Computed values

With DFT-r2SCAN, we obtain for O substituting for P (O_P) in zincblende aluminum phosphide (F-43m) (charge -1, O relaxed off the site) an on-site force constant of O (softest direction) of 4.5 eV/Å², an on-site force constant of O (intermediate direction) of 9.0 eV/Å² and an on-site force constant of O (stiffest direction) of 18.5 eV/Å². With DFT-HSE06, we obtain for O substituting for As (O_As) in zincblende boron arsenide (charge +1, O relaxed off the site) (remark: from a small supercell, whose images affect the defect strongly) an on-site force constant of O (softest direction) of 5.9 eV/Å², an on-site force constant of O (intermediate direction) of 11.2 eV/Å² and an on-site force constant of O (stiffest direction) of 28.7 eV/Å². Calculations on an O interstitial defect (O_i) in aluminum nitride (AlN) (charge -2) with DFT-PBEsol yield an on-site force constant of O (softest direction) of 14.2 eV/Å², an on-site force constant of O (intermediate direction) of 23.4 eV/Å² and an on-site force constant of O (stiffest direction) of 23.4 eV/Å². With DFT-PBEsol, we obtain for interstitial O in BN (F-43m) (charge -2) an on-site force constant of O (in any direction) of 43.9 eV/Å². Calculations on m-hafnium oxide (threefold O site) with DFT-PBEsol yield an on-site force constant of O (softest direction) of 4.8 eV/Å², an on-site force constant of O (intermediate direction) of 14.6 eV/Å² and an on-site force constant of O (stiffest direction) of 26.2 eV/Å². With DFT-r2SCAN, we obtain for O substituting for As (O_As) in gallium arsenide (GaAs) (neutral, 1 unpaired electron, O relaxed off the site) an on-site force constant of O (softest direction) of 2.6 eV/Å², an on-site force constant of O (intermediate direction) of 9.9 eV/Å² and an on-site force constant of O (stiffest direction) of 9.9 eV/Å².